DFT results

| formula | space group | theory | result | expt. |
|---|---|---|---|---|
| La2TiN3 | C2/c | r2SCAN | theoretical density 6.34 g/cm³; E_hull (compound itself excluded from the hull) 23 meV per atom; cohesion energy 6.13 eV atom⁻¹; N(E_F) 0.36 per eV per atom | - |
| Th3Ta2N7 | I4/mmm | r2SCAN | average volume per atom 14.0 Å³/atom | - |
| BaMg2N2 | Pnma, no. 62 | HSE06 | theoretical energy band gap 2.90 eV | - |
| NaSiTe2 | P-42_1c, no. 114 | a learned potential, on slabs that it relaxed and DFT didn't | Wulff-averaged surface energy from slabs optimized by a machine learning interatomic potential without DFT relaxation 0.20 J/m²; relative area of the predominant {hkl} family on the equilibrium crystal shape (ECS), from MLIP-optimized slabs without DFT reoptimization 56 %; flatness of the Wulff polyhedron based on surface slabs relaxed only with a machine-learned force field 1; equilibrium morphology elongation (slabs optimised with an ML potential, not with DFT) 1.6; equilibrium morphology sphericity (slabs optimised by ML potential, not by DFT) 0.88 | - |
| Hg36O35(O3) | C2, no. 5 | HSE06 | average volume per atom 18.4 Å³/atom | - |
| D022 niobium trialuminide | - | HSE06 | theoretical energy band gap 0.00 eV | NbAl3 (phase not stated): band gap = 0 eV (metallic, no gap) |
| KSrSc6Au8Ge8 | P3m1, no. 156 | r2SCAN | theoretical density 8.60 g/cm³; E_hull (compound itself excluded from the hull) 9 meV per atom; cohesion energy 4.27 eV atom⁻¹; N(E_F) 0.16 per eV per atom | - |
| Ba7Ir2O13 | C2, no. 5 | HSE06 | theoretical smallest direct gap 1.96 eV | - |
| scandium disilicide (ScSi2) | Cmcm, no. 63 | r2SCAN | theoretical density 3.32 g/cm³; E_hull (compound itself excluded from the hull) 73 meV per atom; cohesion energy 4.96 eV atom⁻¹; N(E_F) 0.35 per eV per atom | - |
| Cs6Ag3Ta2SbTe12 | Fddd | r2SCAN+rVV10 | average volume per atom 40.0 Å³/atom | - |
| Ta5W17GaTe | I4mm, no. 107 | r2SCAN | average volume per atom 16.9 Å³/atom | - |
| Ge2Si | Imma, no. 74 | r2SCAN | theoretical density 4.40 g/cm³; E_hull (compound itself excluded from the hull) 9 meV per atom; cohesion energy 4.13 eV atom⁻¹ | - |